crystal & symmetry & system & functional & remark & result \\
\hline
amorphous In-Zn-O with In:Zn = 5:1 & - & nearest metal to an H on metal at interstitial H (charge -1) & LAK on r2SCAN geometries & such values missed their lab check; a learned potential made the glass; some sites include a lasting rearrangement of the glass; most sites probably have a lower form & magnitude of the ⁶⁷Zn quadrupole coupling constant C_Q, averaged over 5 sites where the metal is Zn 16.2 MHz; minimum magnitude of the ⁶⁷Zn quadrupolar coupling constant C_Q over 5 sites where that atom is Zn 12.4 MHz; maximum absolute nuclear quadrupole coupling constant C_Q of zinc-67 among 5 sites where that atom is zinc 19.6 MHz; SD (1σ) of abs(C_Q) for ⁶⁷Zn over 5 Zn sites 3.1 MHz \\
HfSiO4 & I41/amd & La on Hf's site next to La on Hf's site, charge 0, spin 1, about C1 symmetry, nucleus: O with 1 Si at 1.65 Å and 1 Hf at 2.09 Å, with the most spin & HSE & the defect's images may have set the spin's place & a_iso(¹⁷O) -27.5 MHz; uniaxial hyperfine constant b of the oxygen-17 nucleus (A∥ = a + 2b) -46.3 MHz; oxygen-17 quadrupole coupling constant (QCC) -9.40 MHz; electric field gradient asymmetry parameter 0.79; spin density integrated over the atom's Voronoi cell 0.565 electrons; PAW-sphere s spin population of the atom 0.011 electrons \\
COOH adsorbed on Ru(0001) precovered with 1.3 dmbd per nm² & - & 1.59 nm² cell, dmbd: 2,3-dimethylbutadiene & optB88-vdW//rev-vdW-DF2 & the same calculation in rev-vdW-DF2 missed its lab check on clean surfaces; the clean surface's cell may differ in width & E_ads − E_ads(clean surface), positive if weaker -0.22 eV \\
(0001)-oriented AlN with three-quarters of a monolayer of fluorine atoms, referenced to the topmost aluminum layer & - & surface Al atom (bonded to F and 3 N; 1.7 Å below the adsorbate-free surface's top heavy atom) beside intact adsorbed GaMe3, areal coverage of 1.00 per square nanometer & r2SCAN ΔSCF on r2SCAN+rVV10 geometries & its lab check passed, but had no case like this; the slab has an unscreened polarization field; at best metastable, as a reacted form is lower; a bond of the surface opens & ΔBE_final(Al 2p3/2) vs. substrate peak 0.40 eV \\
gaseous PdMe2(PMe3) & - & name: dimethyl(trimethylphosphine)palladium & ωB97M-V//ωB97X-D3(BJ) & - & C 2p AO contribution to the ionized MO (vertical ionization) 54 %; Pd 4d AO contribution to the ionized MO (vertical ionization) 35 %; rms radius of the hole orbital for vertical ionization 1.7 Å \\
zinc-blende GaP & F-43m & As on Ga's site, net spin 1 μB at charge +1 and 0 μB at charge 0 & HISS & such values missed their lab check & structural relaxation energy of the q = +1 state from the atomic positions of the q = 0 state 0.19 eV; electron–phonon coupling strength (Huang–Rhys factor) in charge state +1, from the geometry of charge state 0 6.4; effective phonon energy ħΩ in charge state +1, along the +1/0 configuration coordinate 28 meV; structural relaxation energy of the q = 0 state from the atomic positions of the q = +1 state 0.20 eV; electron–phonon coupling strength (Huang–Rhys factor) in charge state 0, from the geometry of charge state +1 6.6; effective phonon energy ħΩ in charge state 0, along the +1/0 configuration coordinate 28 meV \\
Si0.5Ge0.5(100)-(2×1):H (one H per dimer atom) & - & etch step (*Ge)(*Si)(*SiH)GeF + HF(g) → (*Ge)(*SiH)GeF2 + *SiH (HF breaking the Ge-Si back bond), reactive Ge (initial bond lengths to F, Si, Si, Ge of 1.77, 2.40, 2.46, 2.44 Å), scission of the 2.40 Å bond, 1.22 nm² supercell & HSE06-D3(BJ)//r2SCAN+rVV10 with a ωB97M-V cluster correction & not checked against measurements; one random arrangement of the alloy & adsorption energy of the pre-reaction complex (negative if exothermic) -0.52 eV; energy change on forming the product from the separated reactants -0.08 eV \\
amorphous In-Zn-O with In:Zn = 1:5 & - & Zn atom (bonded to 4 O; 3.12 Å from the defect) at interstitial H (charge -1; as a hydroxyl; nearest metals Zn at 2.4 Å, Zn at 2.4 Å, Zn at 2.5 Å, Zn at 2.6 Å and Zn at 2.6 Å) & LAK on r2SCAN geometries & such values missed their lab check; a learned potential made the glass; it may ionize in a larger cell; metals trap two of the electrons, and in HSE06 such forms are almost never as stable as charge +1; includes a lasting rearrangement of the glass & C_Q(⁶⁷Zn) -13.4 MHz \\
BDMADMS on bare Pt(111) & - & molecular adsorption, coverage 0.94 nm⁻² & rev-vdW-DF2 & - & shortest interfacial N-Pt bond, adsorbate N to substrate Pt 2.28 Å \\
bare WC(0001), ending in W & - & ordered monolayer of the carboxylic acid C13H26O2 (R-COOH → RCOO* + ½ H2, R = dodecyl), 3.9 × 10¹⁴ molecules/cm², 2 per cell & optB88-vdW on rev-vdW-DF2 geometries & this kind of calculation missed its lab check; such changes were mostly too negative; noisy by about 0.05 eV; a carboxylate has bent over, and binds through its carbon too & work function shift ΔΦ on coating -1.31 eV \\
H-terminated Ge(100)-(2×1) (one H on each dimer atom) after adsorption of 12.5 O per nm² & - & removal of one surface atom as GeO(g), 1.28 nm² surface cell & HSE06//r2SCAN+rVV10 & not checked against measurements; a rebuilt layer, which a real surface needn't reach; an upper bound & energy cost of removal at the easiest site found, with any ligands abstracted from the surface 4.73 eV \\
β-Si3N4(0001) with 6.0 NH2 and 6.0 NH per nm² & - & reaction N-H* + N-SiHCl2* → (N)2SiHCl* + HCl (later ligand exchange; following N-H* + SiHCl3 → N-SiHCl2* + HCl; the grafted Si is bonded to one NH of the surface), 1.50 nm² cell & r2SCAN+rVV10 & this method missed its lab check on barriers; a higher saddle may lie on the way; the saddle covers only a later part of the step; the saddle covers only part of the step & energy barrier of the reverse surface reaction, from adsorbed products 0.31 eV \\
aqueous ligand-exchange step [As(C2H4NO2)(OH)5]⁻ + C2H5NO2 = [AsO(C2H4NO2)2(OH)2]⁻ + 2 H2O & - & ligand, in any protonation state: glycinate & ωB97M-V/SMD//B3LYP-D4 with no outer waters & not checked against measurements, and ωB97M-V/SMD's mean absolute error on binding constants is 9.3 log units & logarithm of the equilibrium constant (log_10 K) at 25 °C -2.5; standard-state reaction Gibbs free energy (25 °C) 14.3 kJ mol⁻¹ \\
zinc blende ZnSe & - & Bi atom occupying a Se lattice site & HSE & a charge may not be stable; a further charge may be stable; not checked against measurements & maximum stable charge state 3 e \\
reaction Ru(acac)2(CO)2* + H* → Ru(acac)(CO)2* + Hacac* on Al-terminated RuAl(100) & - & Hacac: acetylacetone (enol), acac: acetylacetonate & harmonic transition-state theory on optB88-vdW//rev-vdW-DF2 & the same calculation in rev-vdW-DF2 missed its lab check on barriers; the barrier may be too low, as DFT didn't follow the whole path; the barrier may be far too high, as the path may not begin at the reactant's lowest pose; only an estimate, as no saddle converged & log10 of the forward rate constant in s⁻¹ at 200 °C, per site at unit coverages -5.7; log10 of the forward rate constant in s⁻¹ at 300 °C, per site at unit coverages -2.2; log10 of the forward rate constant in s⁻¹ at 400 °C, per site at unit coverages 0.3 \\
gas-phase protolysis Pt(MeCp)(CH3)3 + CH3CH2OH → Pt(CH3CH2O)(MeCp)(CH3)2 + CH4 & - & - & transition-state theory with Eckart tunneling on ωB97M-V//ωB97X-D3(BJ) & this method missed its lab check on rates & common logarithm of the high-pressure limiting rate coefficient in cm³ molecule⁻¹ s⁻¹ at 100 °C -39.8; common logarithm of the high-pressure limiting rate coefficient in cm³ molecule⁻¹ s⁻¹ at 200 °C -34.7; common logarithm of the high-pressure limiting rate coefficient in cm³ molecule⁻¹ s⁻¹ at 300 °C -31.3; common logarithm of the high-pressure limiting rate coefficient in cm³ molecule⁻¹ s⁻¹ at 400 °C -28.8 \\
gaseous Cu(nacnac)(CNMe) & - & name: (N,N'-dimethyl-2,4-pentanediiminato)(methyl isocyanide)copper & r2SCAN-D4//ωB97X-D3(BJ) & not checked against measurements; the ion is at best metastable; a dipole-bound anion wouldn't show in this basis & AEA -0.01 eV \\
a 4-atom Nb cluster on monolayer WS2 & - & lowest form found, unreacted with the surface & GGA-PBEsol & the same calculation in r2SCAN+rVV10 missed its lab check; the intact adatom is only metastable & island binding energy per atom with respect to well-separated adatoms (> 0 if bound) 2.33 eV; dissociation energy for loss of one atom as an isolated adatom 3.00 eV \\
Mg substituting for Al at the coincidence interface of Al-terminated θ-CuAl2(001) with two sheets of graphene & - & solute density one per 1.08 nm², 3:20 coincidence cell, 15° rotation, graphene strained by 3.5% and -0.4% & rev-vdW-DF2 & not checked against measurements; an idealized interface, with no sites tried inside the graphene & segregation energy at the most stable site, relative to a substitutional site in bulk CuAl2 (negative = favorable segregation) -0.35 eV \\
4H-SiC & P63mc & Al on Si's site next to Ge on Si's site, 4H polytype, charge 0, spin 1/2, on the hexagonal site of Si and the hexagonal site of Si, about C1 symmetry, nucleus: C with 4 Si at 1.89 to 1.90 Å, 3.0 Å from the atom with the most spin & PBEsol on HSE06 geometries & probably depends on the cell's size & isotropic HFCC for ¹³C 3.51 MHz; dipolar ¹³C hyperfine coupling constant T (A∥ = a_iso + 2T) 6.10 MHz; spin density integrated over the atom's Voronoi cell 0.056 electrons \\
amorphous Ga-Zn oxide (Ga:Zn = 2:1) & - & Zn atom (bonded to 4 O; 2.53 Å from the defect) at interstitial H (charge -1; as a hydroxyl; nearest metals Ga at 2.5 Å, Zn at 2.5 Å, Zn at 2.5 Å, Zn at 2.6 Å and Ga at 2.7 Å) & HSE06 on r2SCAN geometries & such values missed their lab check; a learned potential made the glass; metals trap two of the electrons; includes a lasting rearrangement of the glass & C_Q(⁶⁷Zn) -21.4 MHz \\
polar Pca2₁ phase of HfO2 with 6.25 cat.% Al and H on 3.12% of anion sites & - & relaxed lattice parameters and positions (zero stress), one Hf30Al2O62H2 SQS, no configurational averaging & r2SCAN+rVV10 & - & effective CN of Al 5.8; mean bond distance of Al to its bonded neighbours 1.941 Å; effective CN of Hf 6.7; mean bond distance of Hf to its bonded neighbours 2.120 Å; effective CN of O 3.3; mean bond distance of O to its bonded neighbours 2.108 Å \\
Rh(hfac)(CO)2* → Rh(hfac)(CO)* + CO* step on a rhodium(111) surface precovered with 23.5 boron atoms per nm² & - & 1.57 nm² cell, hfac: hexafluoroacetylacetonate & rev-vdW-DF2 & this method missed its lab check on clean surfaces' barriers; the surface itself rearranges; the layer has a lower arrangement that the search missed; the barrier may be too high, as the path starts above the reactants' lowest state; the search may have missed a lower arrangement of the layer & barrier height from the adsorbed reactant to the transition state 0.55 eV \\
ZrSiO4 & I41/amd & Ru on Si's site & DD-RSH-CAM & - & r_min(Ru–O), charge state q = +3 1.68 Å; displacement of Ru from the lattice site in charge state +3 0.38 Å; r_min(Ru–O), charge state q = +2 1.71 Å; displacement of Ru from the lattice site in charge state +2 0.21 Å; r_min(Ru–O), charge state q = +1 1.78 Å; displacement of Ru from the lattice site in charge state +1 0.00 Å \\